Computed values

When dicobalt hexacarbonyl tert-butylacetylene adsorbed on bare Mo(110) (adsorbed as the whole molecule, 0.65 per square nanometre) is calculated with r2SCAN+rVV10 (remark: partly dissociated, with a bond stretched by over 18%), the shortest bond from adsorbate Co to surface Mo is 2.48 Å, the shortest bond from adsorbate C to surface Mo is 2.08 Å, the shortest bond from adsorbate O to surface Mo is 2.10 Å, the largest change in Co-Co bond length on adsorption is 1.482 Å, the largest change in Co-C bond length on adsorption is 1.428 Å and the largest change in C-O bond length on adsorption is 0.193 Å.